First-principles data

ordered Cd0.2Zn0.8Te (space group No. 166)
functional: HSE
remark: doubtful
D(E) averaged from about 0.2 eV below to about 0.2 eV above E_F: 0.319 states/eV per atom